At the PET-OMat-S (machine-learned potential) level, Si6S5 (space group C2/m) shows an energy of formation of 0.0 eV per atom.
Experimentally, FeVO4 (P-1) has a formation enthalpy of -277.72 kcal/mol (298 K). At the AM05 level, FeVO4 (space group C2/m) (remark: not the ground state; doubtful: it includes the strain energy of another functional's geometry) shows an energy of formation of -1.8 eV per atom.
At the rSCAN level, ScAgMgSe3 (space group Cm) (remark: doubtful: it includes the strain energy of another functional's geometry) shows an energy of formation of -1.2 eV per atom.
According to r²SCAN+SOC, Hf2WZr2C5 (space group R-3m) (remark: doubtful: it includes the strain energy of another functional's geometry) has an energy of formation of -0.9 eV per atom.
At the revTPSS level, Mo2HfSi2C5 (space group P3m1) (remark: doubtful: it includes the strain energy of another functional's geometry) shows an energy of formation of 0.1 eV per atom.
At the MACE-MPA-0 (machine-learned potential) level, Ti2Si2O7 (space group C2/m) shows an energy of formation of -2.9 eV per atom.
At the LDA level, AlGaCuNi (space group F-43m) shows an energy of formation of -0.3 eV per atom.
According to r²SCAN+D3(BJ), Si3CGe2 (space group P-4m2) (remark: doubtful: it includes the strain energy of another functional's geometry) has an energy of formation of 0.3 eV per atom.
At the RPA@r²SCAN level, AuIr2Zr (space group P4/mmm) shows an energy of formation of -0.6 eV per atom.
According to PBEsol, OsPbF6 (space group R-3) has an energy of formation of -1.9 eV per atom.
According to SevenNet-0 (machine-learned potential), AuGdOSe (space group P4/nmm) has an energy of formation of -1.8 eV per atom.
According to BEEF-vdW, SnPAs2 (space group R3m) has an energy of formation of 0.2 eV per atom.
According to LDA, RhAgCu2 (space group Pmm2) (remark: doubtful: it includes the strain energy of another functional's geometry) has an energy of formation of 0.2 eV per atom.
At the r2SCAN level, SnAuSb (space group P4_222) shows an energy of formation of 0.0 eV per atom.
At the HSE06 level, RhIr3LaCa (space group R-3m) (remark: doubtful: it includes the strain energy of another functional's geometry) shows an energy of formation of -0.7 eV per atom.
At the r2SCAN level, Ni5Pt4 (space group C2/m) (in the ferromagnetic phase) (remark: doubtful: it includes the strain energy of another functional's geometry) shows an energy of formation of -0.1 eV per atom.